DFT results

TiN(111), with a full layer of F in the places of the next N, MoO2Cl2 adsorbed, 0.93 nm² cell / r2SCAN+rVV10 (remark: not checked against measurements; includes a rearrangement of the surface) / molecular E_ads, negative for exothermic adsorption -0.75 eV
amorphous HfO2 surface with an OH density of 6.7 nm⁻², tetrakis(ethylmethylamido)hafnium adsorbed on a full inhibitor layer of ethanol (bound by EtOH + OH* → C2H5O* + H2O; 5.9 per nm²), A = 1.19 nm² per cell / optB88-vdW//r2SCAN+rVV10 (remark: not checked against measurements; crowded by its periodic images; one patch of a glass that a learned potential made) / molecular E_ads, negative for exothermic adsorption -1.29 eV